Crystal & Symmetry & Functional & Result \\
\hline
U4CoGa12 & Im-3m & r2SCAN & calculated band gap with spin-orbit coupling 0.00 eV \\
CaCuLaSeTe$_2$ & No. 63 & r2SCAN+rVV10 & energy of formation -1.49 eV/atom \\
NiO$_7$P$_2$Sr & No. 14 & r2SCAN+U & hole mass (normal to the bc plane) 27 m_e \\
Al$_4$Pt$_3$Rh & No. 146 & r2SCAN & field gradient Vzz (Rh) 3.13 ×10²¹ V/m²; field gradient's asymmetry (Rh) 0.00 \\
ScHf2Co3 & P-3m1 & r2SCAN & energy of formation -0.40 eV/atom \\
MgNi$_3$O$_{14}$P$_4$ & No. 14 & r2SCAN+U & bulk modulus 118 GPa \\
B$_4$FeLi$_4$Mn$_3$O$_{12}$ & No. 1 & r2SCAN+U & electron density of states mass 0.69 m_e; effective density of conduction states at 300 K 1.4e+19 per cm³; distance to the next conduction band of its spin 0.19 eV; hole density of states mass 19 m_e; effective density of valence states at 300 K 2.1e+21 per cm³; distance to the next valence band of its spin 0.30 eV \\
Fe$_2$Ga$_9$Sr & No. 191 & r2SCAN & mean Bader charge (Sr) 1.39 e; mean Bader charge (Fe) -0.40 e; mean Bader charge (Ga) -0.07 e \\
Fe$_2$Fr$_2$K$_4$O$_5$ & No. 12 & r2SCAN+U & calculated band gap 2.31 eV \\
C$_{10}$H$_{10}$Cl$_4$CuN$_2$S & No. 2 & r2SCAN+rVV10 & mean Bader charge (N) -1.35 e; mean Bader charge (H) 0.22 e; mean Bader charge (Cu) 0.96 e; mean Bader charge (C) 0.19 e; mean Bader charge (S) 0.27 e; mean Bader charge (Cl) -0.65 e \\
MgPd$_2$Y$_3$ & No. 123 & r2SCAN & reflectance (450 nm) 42 %; reflectance (550 nm) 49 %; reflectance (633 nm) 55 %; reflectance (650 nm) 57 % \\
AgAu$_7$Ba$_2$ & No. 115 & r2SCAN & interband ε2 (3 eV) 9.5; interband ε2 (5 eV) 5.2 \\